{"compound": "reduced-density amorphous InGaZnO4 (ρ = 5.24 g cm⁻³)", "system": "O atom (bonded to 1 In, 1 Ga and 1 Zn at 1.82 to 2.11 Å), defect-free, melt-quenched sample 8", "method": "DFT-r2SCAN", "remark": "such values missed their lab check; a learned potential made the glass", "NQCC C_Q for ¹⁷O [MHz]": 4.42, "asymmetry η_Q of the quadrupole coupling tensor": 0.51}
{"compound": "amorphous multicomponent oxide with In, Ga and Zn cations in a mole ratio of 1:1:2", "system": "O atom (bonded to 3 In and 1 Zn at 2.01 to 2.27 Å), defect-free, melt-quenched sample 3", "method": "r2SCAN with semicore states", "remark": "such values missed their lab check; a learned potential made the glass", "NQCC C_Q for ¹⁷O [MHz]": -1.69}